Computed values

ωB97M-V/C-PCM//B3LYP-D4 predicts that the aqueous reaction H4F2O3Si3 (SMILES F[Si]1(F)O[SiH2]O[SiH2]O1) + H3PO4 → SiF2(OP(O)(OH)2)(OSiH2OSiH2OH) (undissociated molecules at 1 mol/L in pure water, no explicit solvent) (remark: checked against only a few measurements) has a Gibbs energy of reaction at 25 °C of 16.4 kJ/mol.